Calculations on C10H12CdN10O12 in P-1, triclinic with r2SCAN+rVV10 yield a modulus of elasticity in shear of 8.6 GPa, an E-modulus of 23.1 GPa, a Poisson's ratio of 0.35, a crystallographic density Dx of 2.27 g cm⁻³, a bulk modulus of 18.3 GPa and an A^U of 16.
In experiments on BaSr2TeO6 (phase not stated), the optical gap is 5.17 eV (powder, doped with Dy3+, x = 0.08, diffuse reflectance Tauc plot). Calculations on BaSr2TeO6 in P2_1/c, monoclinic with HSE06 yield a theoretical VBM–CBM gap of 4.94 eV.